First-principles data

Task: estimate the r2SCAN+U+rVV10 result for trigonal Rb$_3$TlMn$_2$Br$_8$ (P-3m1, #164).
Answer: formation energy relative to the convex hull 96 meV atom⁻¹, density 3.79 g/cm^3 and DFT+SOC formation energy -1.444 eV/atom

Q: What does r2SCAN+rVV10 give for Rb4Zr6CCl18 (C2/m)?
A: The Rb-site V$_{zz}$ is -2.96 ×10²¹ V/m², the rubidium electric field gradient (EFG) asymmetry parameter is 0.73, the absolute value of the nuclear quadrupole coupling constant of rubidium is 9.55 MHz, the highest nuclear quadrupole resonance frequency of rubidium is 5.18 MHz, the C-site V$_{zz}$ is 0.092 ×10²¹ V/m² and the carbon electric field gradient (EFG) asymmetry parameter is 0.16.

Task: estimate the r2SCAN+rVV10 shifted to the HSE06 gap result for Rb2S2 (P-62m).
Answer: long-wavelength refractive index 1.78, electronic dielectric constant 3.18, n(589 nm) 1.83, birefringence Δn at long wavelengths 0.213, birefringence Δn at 589 nm 0.239 and constringence 21

Q: What does r2SCAN shifted to the HSE06 gap give for osarsite (OsAsS) (P21/c)?
A: The refractive index at 589 nm for light polarized at 7° to a is 4.17, the RI at 589 nm (close to the ab-plane normal) is 4.46 and the index of refraction along b at a wavelength of 589 nm is 4.88.

Q: What does DFT (r2SCAN) give for orthorhombic Sc$_4$PtGa$_3$ (Pmm2, #25)?
A: The density of states at the Fermi level with spin-orbit coupling is 0.57 per eV per atom.

Q: What does DFT (r2SCAN) give for monoclinic Cs$_2$Rb$_3$IrO$_6$ (C2/m, #12)?
A: The average partial charge on cesium by Bader partitioning is 0.84 e, the average partial charge on rubidium by Bader partitioning is 0.84 e, the average partial charge on iridium by Bader partitioning is 2.37 e and the average partial charge on oxygen by Bader partitioning is -1.09 e.

Task: estimate the DFT (r2SCAN) result for tetragonal TiNb$_2$Ga$_2$ (P4/mbm, #127).
Answer: Ti 3d orbital occupancy per atom 2.7, Ti 3d-band center vs. E$_F$ (occupied states) -1.04 eV, Nb 4d orbital occupancy per atom 4.4, Nb 4d-band center vs. E$_F$ (occupied states) -1.70 eV, Ga 4s orbital occupancy per atom 1.0 and Ga 4s-band center vs. E$_F$ (occupied states) -6.90 eV

Task: estimate the r2SCAN+U+rVV10 result for cubic Fr$_2$LiMoBr$_6$ (Fm-3m, #225).
Answer: ΔE$_f$ -1.6 eV/atom